Within HISS, Pb4HgSe2Te3 (I4mm) is found to have a calculated band gap of 0.0 eV.
HfTiMo2N2 (Pm) (+6.75% shear, axes [001] and [010]) was studied in WC, where its calculated band gap equals 0.0 eV.
Within DFT (LDA), HgPbSSe (P2/m) (external pressure of 6 GPa) is found to have a calculated band gap of 0.0 eV.
Within PBEsol+DMFT, Y2FeO4 (I4/mmm) is found to have a calculated band gap of 0.0 eV.
ReWTe4 (P-3m1) was studied in DFT (LDA), where its calculated band gap equals 0.0 eV.
Within DFT-HSE06, Fe3CoPtNi7 (Pmmm) is found to have a calculated band gap of 0.0 eV.
Within HISS, NiTa2Se6 (C2/m) is found to have a calculated band gap of 0.0 eV.
Hf3ZrO8 (P-4m2) (-3% biaxial strain parallel to (001), zero out-of-plane strain) was studied in GLLB-SC, where its calculated band gap equals 7.6 eV.
Within HISS, Mn5Pd (P-3m1) (remark: doubtful) is found to have a calculated band gap of 0.0 eV.
Ga3VO7 (R3m) was studied in GW (G0W0@r2SCAN), where its calculated band gap equals 5.7 eV.
Rh8Al5Ga3 (R3) was studied in r2SCAN+SOC, where its calculated band gap equals 0.0 eV.
Within DFT (LDA), Co3RuNi4Si4 (P-1) ((100)-plane biaxial strain: -2%) is found to have a calculated band gap of 0.0 eV.